r2SCAN run on tetragonal HgMg2S4Zn (#121), sheared by +0.75% between the [100] and [001] axes finished: mh* (harmonic average over directions) = 0.498 m₀, E_strained − E_unstrained = 0.128 meV atom⁻¹, stress in shear = 0.242 GPa